At the r2SCAN level, a Sb-for-Ge substitution (Sb_Ge) (8-fold site) in HfGe₂ (hafnium digermanide) in C2/c (1 in 20) shows a ΔE_sub of 0.75 eV.
At the r2SCAN level, Ti6CN5 in P-3m1 shows a lattice parameter a of 3.004 Å and a length of lattice vector c of 14.72 Å.
At the HSE06+D3(BJ) level, a free-standing 2D crystal of TaTe₅ in Cmcm (2 layers) (remark: doubtful) shows a work function φ of 4.13 eV.
According to r2SCAN, a neutral Fe vacancy in MnFeBr4 in R-3m (24-atom cell, from the pure elements) (remark: doubtful: it includes the strain energy of another functional's geometry) has a formation enthalpy of 0.66 eV.
According to r2SCAN, a neutral P interstitial in NaInP in C2/m (36-atom cell, from the pure elements) (remark: doubtful) has a formation enthalpy of 0.99 eV.
According to PBE0, ordered Cs₀.₅Rb₁.₅LiSb in Pm has an E_onset (α = 10 μm⁻¹) of 2.797 eV, a R(589 nm) of 20.94 %, a n at 589 nm of 2.687, an optical constant k at λ = 589 nm of 0.009, a n at 193 nm of 1.116 and an optical constant k at λ = 193 nm of 1.105.
According to HSEsol, Hf₂Mg₂Ti in I4/mmm has a D(E) averaged from about 0.4 eV below to about 0.4 eV above EF of 0.539 states/eV per atom.
According to optB88-vdW, a Rb-for-Ba substitution (Rb_Ba) in Ba₂Nb₅O₉ in P4/mmm (1 in 4) (remark: doubtful: it includes the strain energy of another functional's geometry) has a ΔE_sub of 1.81 eV.
At the r2SCAN+SOC level, the (110) face of AgAuPtZn in P4mm (4.1 Å film) (remark: doubtful: it includes the strain energy of another functional's geometry) shows a surface energy γ of 1.35 J/m^2.
At the r2SCAN level, MoReSe₄ in Cm shows a D(E) averaged from about 0.2 eV below to about 0.2 eV above EF of 0.449 states/eV per atom.
According to r2SCAN, Ru substituting for Hg in stannite Cu2HgSiTe4 in I-42m (1 in 4) has a lattice parameter a of 6.127 Å, a length of lattice vector c of 11.70 Å, a mean distance between the dopant and its 4 nearest neighbours of 2.565 Å and a per-atom volume change ΔV/V0 of -2.002 %.
According to SCAN+rVV10, the (101) face of Ru₅SiTi₄ in P4/mmm (11.9 Å film) (remark: doubtful: it includes the strain energy of another functional's geometry) has a surface energy γ of 3.45 J/m^2.
At the HSE06 level, a neutral vacant N site (Va_N) (site 1 of 8) in InN₈Sc₆Y in R3m (48-atom cell) shows a calculated largest energy gap near the Fermi level of 0.571 eV and a calculated highest occupied to lowest unoccupied eigenvalue gap of 0.000 eV.
According to MACE-MPA-0 (machine-learned potential), ordered In₀.₆Al₀.₂Ga₀.₂P₀.₄As₀.₆ in Pm has a bulk modulus K of 61 GPa.
At the HSE06 level, the (112̄0) face of BaPdZn₂ in R3m (6.6 Å film) shows a D(E) averaged from about 0.2 eV below to about 0.2 eV above EF of 0.483 states/eV per atom.
According to r2SCAN, the (100) face of ordered Si₁.₅Ge₀.₅C in Pmn2₁ (4.7 Å film) has a mean NN distance of 1.902 Å, an extent of the slab's atomic coordinates along the surface normal of 3.184 Å and a separation of the closest pair of atoms of 1.765 Å.
At the HSE03 level, the (11-20) surface of Ru3RhPt2 in P3m1 (4.1 Å film) (remark: doubtful: it includes the strain energy of another functional's geometry) shows a surface energy γ of 2.72 J/m^2.
According to PBEsol, a neutral vacant Al site (Va_Al) in AlPdPt in Pnma (24-atom cell) has a D(E) averaged from about 0.4 eV below to about 0.4 eV above EF of 0.387 states/eV per atom.
According to PET-OMat-S (machine-learned potential), a neutral vacant Zr site (Va_Zr) (site 2 of 2) in N₅NbTi₂Zr₂ in R3m (40-atom cell, from the pure elements) (remark: doubtful: the cells may differ in a second way, such as a distortion that only some of them made, so their differences needn't come from the stated change) has a formation enthalpy of 2.63 eV.
At the SevenNet-l3i5 (machine-learned potential) level, a Sn-for-Al substitution (Sn_Al) (next to 1 C and 3 N) in Al₈C₃N₄ in R3̄m (1 in 24) shows a ΔE_sub of 2.27 eV.
According to PBEsol+DMFT, a neutral vacant Se site (Va_Se) (site 2 of 3) in CoCr₂SSe₃ in P1 (28-atom cell) has a largest long-lived d-shell local moment in the paramagnetic state of 2.320 Bohr magnetons and a largest instantaneous d-shell moment m_inst of 2.900 Bohr magnetons.
At the r2SCAN level, a neutral Rh-on-S antisite (next to 1 Ir and 3 Rh) in IrRh5S8 in I-4m2 (28-atom cell) shows a calculated highest occupied to lowest unoccupied eigenvalue gap of 0.000 eV.
At the LDA level, Al₃Co₄Ge in Pmmm shows a D(E) averaged from about 0.4 eV below to about 0.4 eV above EF of 0.573 states/eV per atom, a spin polarisation near the Fermi level of 18.71 % and a maximum local spin moment of 0.416 Bohr magnetons.
At the HSE06 level, the (100) face of ordered Sn₀.₄Ge₀.₆Se₀.₂Te₀.₈ in Imm2 (8.4 Å film) shows an ionization potential (IP) of 4.73 eV.
At the HSE03 level, the (101̄1) face of hexagonal hafnium diboride (19.2 Å film) (remark: doubtful: it includes the strain energy of another functional's geometry) shows a surface energy γ of 3.14 J/m^2.
At the rev-vdW-DF2 level, a free-standing 2D crystal of Cl₂Se₂Zr in C2/m (2 layers) shows a conduction band minimum below the vacuum level of 4.83 eV.
At the rVV10 level, PtSe₄Zr in C2/m (remark: doubtful: the gap is so narrow that the bands may be inverted) shows a direction-averaged hole mass mh (harmonic mean) of 0.450 mₑ.
According to r2SCAN, a neutral O vacancy (site 12 of 12) in PbBi3Fe3TiO12 in P1 (40-atom cell) (remark: not the ground state) has a calculated largest energy gap near the Fermi level of 0.474 eV and a calculated highest occupied to lowest unoccupied eigenvalue gap of 0.000 eV.
According to MACE-MPA-0 (machine-learned potential), MoNTi in I4₁md has a volume of 12.2 Å3/atom.
At the r2SCAN level, a neutral vacant Si site (Va_Si) (next to 3 Ge and 1 Si) in ordered Si₀.₅Ge₀.₂₅Sn₀.₂₅ in P3̄m1 (32-atom cell, from the pure elements) shows a formation enthalpy of 2.61 eV.
At the r2SCAN level, the (001) face of CaGe₆Mn₄ in I4̄2m (13.1 Å film) shows a net magnetization of 0.97 μ_B/atom.
According to BLYP, the (010) face of In₃Ni₇ in C2/m (3.8 Å film) (remark: doubtful: the average over energy may be far from the value at the Fermi level itself, and can even change the other way) has a D(E) averaged from about 0.2 eV below to about 0.2 eV above EF of 1.296 states/eV per atom.